Computed values

## InCuClBr (Amm2, #38)
rev-vdW-DF2 results
ΔHf: -0.54 eV/atom

## Pb4SSe2Te (P3m1, #156)
PET-OMAD-S (machine-learned potential) results
ΔHf: -0.33 eV/atom

## Co2Pd2GeSi (P-6m2, #187)
DFT (LDA) results
remark: not the ground state
ΔHf: -0.24 eV/atom

## Co4Fe9Mn3 (Pmmm, #47)
DFT (PBEsol) results
remark: doubtful: it includes the strain energy of another functional's geometry
ΔHf: 0.05 eV/atom